Simulation summary

DD-PBE0 on HSE06 geometries gives a substitutional C impurity at the O site neighboring a substitutional Si impurity at the Hf site (C_O–Si_Hf) in ferroelectric orthorhombic HfO2 (charge -1, spin 1/2, on the O site with 4 Hf at a mean 2.18 Å, about C1 symmetry, nucleus: O with 4 Hf at 2.11 to 2.29 Å, 2.75 Å from the atom with the most spin) (remark: this charge is never the stable one; the electron may be partly the host's own) an isotropic ¹⁷O hyperfine coupling a of -12.8 MHz, an axial ¹⁷O hyperfine coupling b (A∥ = a + 2b) of -4.64 MHz and a net spin on the atom (in its Voronoi cell) of 0.034 electrons.